Computed values

When the reaction Mo(C6H6)* + O* → Mo* + cyclo[CH(O)CHCHCHCHCH]* on Mo(111) is calculated with RPBE//rev-vdW-DF2 (remark: the saddle is only one stage's, and another may be higher; DFT didn't follow the whole path), the activation energy relative to the separately adsorbed reactants is 2.33 eV.
When CHCHCO* + O* -> CCHCO* + OH* on Ru (0001) is calculated with r2SCAN+rVV10//rev-vdW-DF2 (remark: the same calculation in rev-vdW-DF2 missed its lab check), the activation energy relative to the separately adsorbed reactants is 1.66 eV.